DFT results

[r2SCAN meta-GGA] RbKPdBr4 in Pmmm, +3.38% shear strain between [001] and [100]: average nearest-neighbour interatomic distance = 2.737 Å, smallest first-neighbour distance of rubidium = 3.476 Å, maximum first-shell Rb–neighbour separation r_max = 3.548 Å
[GFN1-xTB (tight binding)] ordered Sn0.5Ge0.125Si0.375 in R3m, +6.75% shear strain between [1-100] and [0001]: elastic strain energy = 5.693 meV atom⁻¹, σ_shear = 0.860 GPa
[DFT-LDA] NaLiSe2 in P-6m2: C13 = 15.86 GPa, C33 = 139.1 GPa, C44 = 2.48 GPa, VRH Poisson's ratio = 0.391
[BLYP] Ca2InSbO6 in C2/m (remark: doubtful: it includes the strain energy of another functional's geometry): formation energy = -2.2 eV per atom
[M06] Sc2S2Se in Immm, +2% uniaxial strain along [001]: computed band-gap energy = 2.9 eV
[PET-MAD-S 1.6 (machine-learned potential)] Ag2CdGeSeTe3 in Cm: lowest ω_opt(Γ) (< 0 if imaginary) = 30.69 cm⁻¹
[SCAN] MoAgGa2 in P4/mmm: formation energy = 0.0 eV per atom
[DFT (PBEsol)] BaW2S6 in C2/m: lowest ω_opt(Γ) (< 0 if imaginary) = 19.05 cm⁻¹
[GAM] Cs4HgP2 in R-3m: electron effective mass m* = 0.28 mₑ
[GFN1-xTB (tight binding)] ordered In0.8Al0.2P in R3m: isotropic shear modulus μ (Hill approximation) = 26.64 GPa, Young's modulus E in the Hill approximation = 70.65 GPa, C11 = 106.4 GPa, C12 = 50.28 GPa, C13 = 44.40 GPa, C33 = 117.2 GPa
[DFT (PBEsol)] Ti6Mn3TlCd2 in Cmmm: lowest ω_opt(Γ) (< 0 if imaginary) = 78.57 cm⁻¹
[DFT (PBEsol)] NiCuIn in F-43m: V/N = 16 Å³/atom
[r2SCAN meta-GGA] Ca6STeSe4 in C2/m: lowest ω_opt(Γ) (< 0 if imaginary) = 95.09 cm⁻¹, mean high-frequency relative permittivity = 5.164, long-wavelength refractive index n∞ averaged over polarisation directions = 2.272
[r2SCAN meta-GGA] Ga5P2As3 in I-4m2 (remark: doubtful): lowest ω_opt(Γ) (< 0 if imaginary) = 67.07 cm⁻¹
[DFT (PBEsol)] orthorhombic PtSi in Pnma, -1.5% biaxial strain in the (100) plane: density of states N(E) averaged over approximately EF ± 0.2 eV = 0.237 states/eV per atom, elastic strain energy = 7.031 meV atom⁻¹, mean biaxial stress (tension positive) = -4.940 GPa
[r2SCAN meta-GGA] Na2ScO6Cl in R-3: lowest ω_opt(Γ) (< 0 if imaginary) = 80.98 cm⁻¹
[HSE06 hybrid DFT] TiTa2Nb3 in P4/mmm, +3% uniaxial strain along [110]: computed band-gap energy = 0.0 eV
[AM05] PdNi2Ge4 in R-3m, +3% biaxial strain in the (0001) plane: density of states N(E) averaged over approximately EF ± 0.2 eV = 0.360 states/eV per atom
[WC] PdAl4Si in I41/amd: density of states N(E) averaged over approximately EF ± 0.4 eV = 0.284 states/eV per atom
[r2SCAN meta-GGA] TiPt2Ni in P4/mmm: V/N = 14 Å³/atom
[BLYP] CrMoSi4C6 in P3m1 (remark: doubtful: it includes the strain energy of another functional's geometry): formation energy = 0.0 eV per atom
[HSE06 hybrid DFT] InGa5As6 in P3m1: electron effective mass m* = 0.06 mₑ
[LAK] RuNiP in F-43m: density of states N(E) averaged over approximately EF ± 0.4 eV = 0.512 states/eV per atom
[PET-MAD-S 1.6 (machine-learned potential)] Ti4MoWC4 in Pm (remark: without LO-TO splitting): highest Γ-point phonon frequency = 664 cm⁻¹
[SCAN+rVV10] ordered PbS0.8Te0.2 in I-4m2 (remark: doubtful: it includes the strain energy of another functional's geometry): formation energy = -0.3 eV per atom
[r2SCAN meta-GGA] MgPbSn4Se5S in Pm (remark: doubtful: the gap is so narrow that the bands may be crossed or inverted): computed band-gap energy = 0.1 eV
[DFT (PBEsol)] MoN in Pm-3m: λ = 0.609, electron mean free path at 300 K = 7.138 nm
[r2SCAN meta-GGA] RbKSe6At2 in R3: formation energy = -0.4 eV per atom
[r2SCAN meta-GGA] TaTi5C3N3 in P4mm: V/N = 10 Å³/atom
[DFT (PBEsol)] RuNiIr in I4mm, on the lattice of RuNiCu: electrical resistivity at 300 K = 8 uOhm cm
[r2SCAN meta-GGA] BiGaO3 in Cm: hole effective mass (harmonic mean over directions) = 0.962 mₑ
[DFT (PBEsol)] Ga2Al4P3As3 in Pmm2: longitudinal sound velocity vl (polycrystalline) = 6.150 km/s, S-wave velocity of the polycrystalline material = 3.482 km/s, Debye temperature ΘD from the average sound velocity = 414.4 K